crystal, case, theory, remark, shift of the vacuum level from the unmodified surface (against the potential deep in the slab) [eV]
"Br-for-OH exchanged GaN(10-10) at 4.1 per nm², with one OH on each top Ga and one H on each top N before the exchange", 0.99 nm^2 surface supercell, HSE06//r2SCAN+rVV10, -, 0.78
"Ge(100)-(2×1), with one H on each dimer atom, after adsorbing 0.8 HCl per nm²", 1.28 nm² cell, r2SCAN+rVV10, "a rebuilt layer, which a real surface needn't reach; this method missed its lab check on level shifts", 0.30